With PET-OMat-S (machine-learned potential), we obtain for LaFeO2S (P4/mmm) a lowest optical phonon frequency at Γ (imaginary shown as negative) of -198.0 cm^-1.

With PBE, we obtain for cristobalite-type BPO4 (uniaxial strain ∥ [110]: -1.5%, transverse dimensions constant) (remark: doubtful) an orientationally averaged effective hole mass (harmonic average) of 3.823 m₀.